## Cu4Sb in I4/m
HSE results
calculated band gap E$_{g}$: 0.0 eV

## chalcopyrite lithium indium ditelluride in I-42d, +2.4% biaxial strain in the (110) plane
MN15-L results
calculated band gap E$_{g}$: 1.7 eV
experimental value: unstrained LiInTe2 (tetragonal, I-42d): band gap 1.5 eV (direct)

## BiI$_{2}$O$_{2}$Y in P4mm, +3% biaxial strain in the (001) plane, other dimensions held
DD-PBE0 results
calculated band gap E$_{g}$: 2.7 eV

## HfN$_{2}$OTi in I4mm
r²SCAN results
calculated band gap E$_{g}$: 1.4 eV

## Pt3Si in I4/mcm
HISS results
calculated band gap E$_{g}$: 0.0 eV

## Al$_{5}$N$_{6}$Sc in P31m
B3LYP results
calculated band gap E$_{g}$: 5.7 eV

## AuCNO in Cmcm
r2SCAN+D4 results
calculated band gap E$_{g}$: 1.4 eV

## CoCuNiSn in Pmmm
HSE results
calculated band gap E$_{g}$: 0.0 eV

## PtTa in Cmcm, +3% biaxial strain in the (010) plane, other dimensions held
optB86b-vdW results
calculated band gap E$_{g}$: 0.0 eV
experimental value: unstrained PtTa (phase not stated): band gap 0 eV (a metal, no gap)

## AlAsIn$_{3}$P$_{3}$ in Amm2
HISS+SOC results
calculated band gap E$_{g}$: 2.1 eV

## Pb3CdSe2Te2 in R-3m
r2SCAN+rVV10 results
calculated band gap E$_{g}$: 0.7 eV

## F$_{3}$Lu$_{3}$SSe$_{2}$ in R32
HSE results
calculated band gap E$_{g}$: 2.7 eV

## Zr4LiAg in P4/mmm
GGA-PBEsol results
calculated band gap E$_{g}$: 0.0 eV

## AgCuGaInTe$_{4}$ in I-4
r2SCAN+rVV10+SOC results
calculated band gap E$_{g}$: 0.4 eV

## Pt$_{3}$S$_{6}$Se$_{2}$Ti in P3m1
r2SCAN+D3(BJ) results
calculated band gap E$_{g}$: 0.2 eV

## Ga$_{2}$MgN$_{4}$Si in I-42m
LC-ωPBE results
calculated band gap E$_{g}$: 9.7 eV

## CuRu$_{2}$Sc$_{3}$ in P4/mmm
HSE12 results
calculated band gap E$_{g}$: 0.0 eV

## ordered Ge$_{0.4}$Si$_{0.6}$ in Cm
GGA-PBEsol results
calculated band gap E$_{g}$: 0.4 eV

## At$_{3}$BrHf$_{4}$N$_{4}$ in Fmm2
DD-PBE0 results
calculated band gap E$_{g}$: 2.2 eV

## NiSnF6 in R-3, at 5 GPa
HSE results
calculated band gap E$_{g}$: 5.4 eV

## Mo$_{2}$NiPtTi$_{8}$ in I4/mmm
r2SCAN+rVV10 results
calculated band gap E$_{g}$: 0.0 eV

## CoH$_{6}$La in R-3m
PBE0 results
calculated band gap E$_{g}$: 3.8 eV

## AgI$_{5}$Na$_{4}$ in Immm
HSE results
calculated band gap E$_{g}$: 3.5 eV

## InGa2N2As in P3m1, at 15 GPa
GGA-PBEsol results
calculated band gap E$_{g}$: 0.0 eV